First-principles data

When positive charge carriers (holes) in GaTaO4 in C2/m, #12 is calculated with HSE06 with spin–orbit coupling, the Seebeck coefficient at 900 K and a carrier concentration of 1e+18 cm⁻³ is 844 μV K⁻¹, the Seebeck coefficient at 900 K and a carrier concentration of 1e+19 cm⁻³ is 646 μV K⁻¹, the Seebeck coefficient at 900 K and a carrier concentration of 1e+20 cm⁻³ is 448 μV K⁻¹ and the Seebeck coefficient at 900 K and a carrier concentration of 1e+21 cm⁻³ is 250 μV K⁻¹.

We ran r2SCAN with spin–orbit coupling on positive charge carriers (holes) in CdS in R3m, #160 and found that its Seebeck coefficient at 900 K and a carrier concentration of 1e+18 cm⁻³ is 735 μV K⁻¹, its Seebeck coefficient at 900 K and a carrier concentration of 1e+19 cm⁻³ is 537 μV K⁻¹, its Seebeck coefficient at 900 K and a carrier concentration of 1e+20 cm⁻³ is 340 μV K⁻¹ and its Seebeck coefficient at 900 K and a carrier concentration of 1e+21 cm⁻³ is 160 μV K⁻¹.

We ran hybrid DFT (HSE06) on negative charge carriers (e⁻) in TmBi2O4Cl in P4/mmm, #123 and found that its Seebeck coefficient at 900 K and a carrier concentration of 1e+18 cm⁻³ is -478 μV K⁻¹, its Seebeck coefficient at 900 K and a carrier concentration of 1e+19 cm⁻³ is -283 μV K⁻¹ and its Seebeck coefficient at 900 K and a carrier concentration of 1e+20 cm⁻³ is -115 μV K⁻¹.

When holes in Ba2Sr2Bi2S in I4/mmm is calculated with HSE06 with spin–orbit coupling, the Seebeck coefficient at 900 K and a carrier concentration of 1e+18 cm⁻³ is 166 μV K⁻¹, the Seebeck coefficient at 900 K and a carrier concentration of 1e+19 cm⁻³ is 362 μV K⁻¹, the Seebeck coefficient at 900 K and a carrier concentration of 1e+20 cm⁻³ is 188 μV K⁻¹ and the Seebeck coefficient at 900 K and a carrier concentration of 1e+21 cm⁻³ is 52 μV K⁻¹.

When negative charge carriers (e⁻) in ZnC4O4·2H2O in C2/c, #15 is calculated with HSE06 with spin–orbit coupling (remark: The electrons are so heavy that they may hop rather than move in bands, which the calculation assumes), the Seebeck coefficient at 900 K and a carrier concentration of 1e+18 cm⁻³ is -846 μV K⁻¹, the Seebeck coefficient at 900 K and a carrier concentration of 1e+19 cm⁻³ is -648 μV K⁻¹, the Seebeck coefficient at 900 K and a carrier concentration of 1e+20 cm⁻³ is -449 μV K⁻¹ and the Seebeck coefficient at 900 K and a carrier concentration of 1e+21 cm⁻³ is -248 μV K⁻¹.

When positive charge carriers (holes) in half-Heusler HoAuSn is calculated with r2SCAN with spin–orbit coupling (remark: The undoped crystal's own electrons and holes change the coefficient by 10 μV/K or more up to 10²⁰ per cm³ at 300 K, up to 10²⁰ at 600 K and up to 10²⁰ at 900 K, and the second set's often at heavier doping and lower temperature too. Those values, of which some even have their sign reversed, hang on the overlap, and on giving electrons and holes the same relaxation time. r2SCAN can close a real gap. In the DFT code and without spin-orbit coupling, HSE06 gives these bands a gap of 0.21 eV), the Seebeck coefficient at 900 K and a carrier concentration of 1e+18 cm⁻³ is -44 μV K⁻¹, the Seebeck coefficient at 900 K and a carrier concentration of 1e+19 cm⁻³ is -38 μV K⁻¹, the Seebeck coefficient at 900 K and a carrier concentration of 1e+20 cm⁻³ is 15 μV K⁻¹ and the Seebeck coefficient at 900 K and a carrier concentration of 1e+21 cm⁻³ is 70 μV K⁻¹.

When holes in Ag2AsPSe4 in P1 is calculated with r2SCAN with spin–orbit coupling, the Seebeck coefficient at 900 K and a carrier concentration of 1e+18 cm⁻³ is 776 μV K⁻¹, the Seebeck coefficient at 900 K and a carrier concentration of 1e+19 cm⁻³ is 578 μV K⁻¹, the Seebeck coefficient at 900 K and a carrier concentration of 1e+20 cm⁻³ is 380 μV K⁻¹ and the Seebeck coefficient at 900 K and a carrier concentration of 1e+21 cm⁻³ is 186 μV K⁻¹.

When negative charge carriers (e⁻) in BaAgScSe2S in Cmcm, #63 is calculated with r2SCAN with spin–orbit coupling, the Seebeck coefficient at 900 K and a carrier concentration of 1e+18 cm⁻³ is -656 μV K⁻¹, the Seebeck coefficient at 900 K and a carrier concentration of 1e+19 cm⁻³ is -462 μV K⁻¹, the Seebeck coefficient at 900 K and a carrier concentration of 1e+20 cm⁻³ is -270 μV K⁻¹ and the Seebeck coefficient at 900 K and a carrier concentration of 1e+21 cm⁻³ is -109 μV K⁻¹.

We ran r2SCAN with spin–orbit coupling on positive charge carriers (holes) in Sr2Ca(AsO4)2 in R-3m, #166 and found that its Seebeck coefficient at 900 K and a carrier concentration of 1e+18 cm⁻³ is 862 μV K⁻¹, its Seebeck coefficient at 900 K and a carrier concentration of 1e+19 cm⁻³ is 664 μV K⁻¹, its Seebeck coefficient at 900 K and a carrier concentration of 1e+20 cm⁻³ is 466 μV K⁻¹ and its Seebeck coefficient at 900 K and a carrier concentration of 1e+21 cm⁻³ is 270 μV K⁻¹.

When holes in Ba3Ge2N2 in P21/m is calculated with HSE06 with spin–orbit coupling, the Seebeck coefficient at 900 K and a carrier concentration of 1e+18 cm⁻³ is -15 μV K⁻¹, the Seebeck coefficient at 900 K and a carrier concentration of 1e+19 cm⁻³ is -16 μV K⁻¹, the Seebeck coefficient at 900 K and a carrier concentration of 1e+20 cm⁻³ is -16 μV K⁻¹ and the Seebeck coefficient at 900 K and a carrier concentration of 1e+21 cm⁻³ is -25 μV K⁻¹.

When holes in Na2La2Ti3O10 in I4/mmm is calculated with r2SCAN with spin–orbit coupling, the Seebeck coefficient at 900 K and a carrier concentration of 1e+18 cm⁻³ is 860 μV K⁻¹, the Seebeck coefficient at 900 K and a carrier concentration of 1e+19 cm⁻³ is 662 μV K⁻¹, the Seebeck coefficient at 900 K and a carrier concentration of 1e+20 cm⁻³ is 463 μV K⁻¹ and the Seebeck coefficient at 900 K and a carrier concentration of 1e+21 cm⁻³ is 264 μV K⁻¹.

When positive charge carriers (holes) in GeSb2Te4 in R3m, #160 is calculated with HSE06 with spin–orbit coupling, the Seebeck coefficient at 900 K and a carrier concentration of 1e+18 cm⁻³ is 29 μV K⁻¹, the Seebeck coefficient at 900 K and a carrier concentration of 1e+19 cm⁻³ is 42 μV K⁻¹, the Seebeck coefficient at 900 K and a carrier concentration of 1e+20 cm⁻³ is 104 μV K⁻¹ and the Seebeck coefficient at 900 K and a carrier concentration of 1e+21 cm⁻³ is 58 μV K⁻¹.

We ran r2SCAN with spin–orbit coupling on negative charge carriers (e⁻) in PdS2 in C2/m, #12 (remark: The undoped crystal's own electrons and holes change the coefficient by 10 μV/K or more up to 10¹⁹ per cm³ at 300 K, up to 10²⁰ at 600 K and up to 10²⁰ at 900 K, and the second set's often at heavier doping and lower temperature too. Those values hang on the gap, and on giving electrons and holes the same relaxation time. r2SCAN usually makes a gap too narrow. HSE06 gives these bands a gap of 0.84 eV) and found that its Seebeck coefficient at 900 K and a carrier concentration of 1e+18 cm⁻³ is -70 μV K⁻¹, its Seebeck coefficient at 900 K and a carrier concentration of 1e+19 cm⁻³ is -81 μV K⁻¹, its Seebeck coefficient at 900 K and a carrier concentration of 1e+20 cm⁻³ is -166 μV K⁻¹ and its Seebeck coefficient at 900 K and a carrier concentration of 1e+21 cm⁻³ is -150 μV K⁻¹.

When negative charge carriers (e⁻) in KZnAs in P63/mmc, #194 is calculated with r2SCAN with spin–orbit coupling, the Seebeck coefficient at 900 K and a carrier concentration of 1e+18 cm⁻³ is -383 μV K⁻¹, the Seebeck coefficient at 900 K and a carrier concentration of 1e+19 cm⁻³ is -209 μV K⁻¹ and the Seebeck coefficient at 900 K and a carrier concentration of 1e+20 cm⁻³ is -127 μV K⁻¹.

When negative charge carriers (e⁻) in TaS4 in C2/c, #15 is calculated with r2SCAN with spin–orbit coupling (remark: The undoped crystal's own electrons and holes change the coefficient by 10 μV/K or more up to 10¹⁸ per cm³ at 600 K and up to 10¹⁹ at 900 K, and the second set's often at heavier doping and lower temperature too. Those values hang on the gap, and on giving electrons and holes the same relaxation time. r2SCAN usually makes a gap too narrow. HSE06 gives these bands a gap of 1.29 eV), the Seebeck coefficient at 900 K and a carrier concentration of 1e+18 cm⁻³ is -46 μV K⁻¹, the Seebeck coefficient at 900 K and a carrier concentration of 1e+19 cm⁻³ is -322 μV K⁻¹, the Seebeck coefficient at 900 K and a carrier concentration of 1e+20 cm⁻³ is -292 μV K⁻¹ and the Seebeck coefficient at 900 K and a carrier concentration of 1e+21 cm⁻³ is -120 μV K⁻¹.

We ran HSE06 with spin–orbit coupling on electrons in Ga2Ge2O7 in P21/c and found that its Seebeck coefficient at 900 K and a carrier concentration of 1e+18 cm⁻³ is -491 μV K⁻¹, its Seebeck coefficient at 900 K and a carrier concentration of 1e+19 cm⁻³ is -296 μV K⁻¹ and its Seebeck coefficient at 900 K and a carrier concentration of 1e+20 cm⁻³ is -123 μV K⁻¹.

When positive charge carriers (holes) in RbF·H2O in Pnma, #62 is calculated with HSE06 with spin–orbit coupling (remark: The holes are so heavy that they may hop rather than move in bands, which the calculation assumes), the Seebeck coefficient at 900 K and a carrier concentration of 1e+18 cm⁻³ is 876 μV K⁻¹, the Seebeck coefficient at 900 K and a carrier concentration of 1e+19 cm⁻³ is 678 μV K⁻¹, the Seebeck coefficient at 900 K and a carrier concentration of 1e+20 cm⁻³ is 479 μV K⁻¹ and the Seebeck coefficient at 900 K and a carrier concentration of 1e+21 cm⁻³ is 280 μV K⁻¹.

We ran HSE06 with spin–orbit coupling on negative charge carriers (e⁻) in CsHgBr3 in P3121, #152 and found that its Seebeck coefficient at 900 K and a carrier concentration of 1e+18 cm⁻³ is -536 μV K⁻¹, its Seebeck coefficient at 900 K and a carrier concentration of 1e+19 cm⁻³ is -340 μV K⁻¹ and its Seebeck coefficient at 900 K and a carrier concentration of 1e+20 cm⁻³ is -159 μV K⁻¹.

We ran r2SCAN with spin–orbit coupling on electrons in La3GaO6 in Cmc21 and found that its Seebeck coefficient at 900 K and a carrier concentration of 1e+18 cm⁻³ is -603 μV K⁻¹, its Seebeck coefficient at 900 K and a carrier concentration of 1e+19 cm⁻³ is -406 μV K⁻¹, its Seebeck coefficient at 900 K and a carrier concentration of 1e+20 cm⁻³ is -218 μV K⁻¹ and its Seebeck coefficient at 900 K and a carrier concentration of 1e+21 cm⁻³ is -75 μV K⁻¹.

When positive charge carriers (holes) in Aurivillius-phase La2Bi2Ti3O12 is calculated with r2SCAN with spin–orbit coupling, the Seebeck coefficient at 900 K and a carrier concentration of 1e+18 cm⁻³ is 846 μV K⁻¹, the Seebeck coefficient at 900 K and a carrier concentration of 1e+19 cm⁻³ is 648 μV K⁻¹, the Seebeck coefficient at 900 K and a carrier concentration of 1e+20 cm⁻³ is 450 μV K⁻¹ and the Seebeck coefficient at 900 K and a carrier concentration of 1e+21 cm⁻³ is 254 μV K⁻¹.

We ran HSE06 with spin–orbit coupling on electrons in BaZrF6 in Cmme (remark: The electrons are so heavy that they may hop rather than move in bands, which the calculation assumes) and found that its Seebeck coefficient at 900 K and a carrier concentration of 1e+18 cm⁻³ is -842 μV K⁻¹, its Seebeck coefficient at 900 K and a carrier concentration of 1e+19 cm⁻³ is -643 μV K⁻¹, its Seebeck coefficient at 900 K and a carrier concentration of 1e+20 cm⁻³ is -445 μV K⁻¹ and its Seebeck coefficient at 900 K and a carrier concentration of 1e+21 cm⁻³ is -246 μV K⁻¹.

When negative charge carriers (e⁻) in hexagonal WO3 in P63/mcm, #193 is calculated with r2SCAN with spin–orbit coupling, the Seebeck coefficient at 900 K and a carrier concentration of 1e+18 cm⁻³ is -617 μV K⁻¹, the Seebeck coefficient at 900 K and a carrier concentration of 1e+19 cm⁻³ is -421 μV K⁻¹, the Seebeck coefficient at 900 K and a carrier concentration of 1e+20 cm⁻³ is -242 μV K⁻¹ and the Seebeck coefficient at 900 K and a carrier concentration of 1e+21 cm⁻³ is -88 μV K⁻¹.

We ran r2SCAN with spin–orbit coupling on positive charge carriers (holes) in BaAgAlF6 in P312, #149 (remark: The holes are so heavy that they may hop rather than move in bands, which the calculation assumes) and found that its Seebeck coefficient at 900 K and a carrier concentration of 1e+18 cm⁻³ is 871 μV K⁻¹, its Seebeck coefficient at 900 K and a carrier concentration of 1e+19 cm⁻³ is 673 μV K⁻¹, its Seebeck coefficient at 900 K and a carrier concentration of 1e+20 cm⁻³ is 474 μV K⁻¹ and its Seebeck coefficient at 900 K and a carrier concentration of 1e+21 cm⁻³ is 274 μV K⁻¹.

When positive charge carriers (holes) in HP2-SiS2 in P21/c, #14 is calculated with HSE06 with spin–orbit coupling, the Seebeck coefficient at 900 K and a carrier concentration of 1e+18 cm⁻³ is 803 μV K⁻¹, the Seebeck coefficient at 900 K and a carrier concentration of 1e+19 cm⁻³ is 604 μV K⁻¹, the Seebeck coefficient at 900 K and a carrier concentration of 1e+20 cm⁻³ is 406 μV K⁻¹ and the Seebeck coefficient at 900 K and a carrier concentration of 1e+21 cm⁻³ is 212 μV K⁻¹.